DFT results

## AgScPuS4 (space group Imma, orthorhombic)
r2SCAN shifted to the HSE06 gap results
static index of refraction (electronic only): 2.69
electronic contribution to the dielectric constant: 7.24
index of refraction n for 589 nm light: 3.30
birefringence Δn at long wavelengths: 0.203
birefringence at 589 nm: 0.748
direct-transition absorption onset at α = 1 × 10⁴ cm⁻¹: 1.59 eV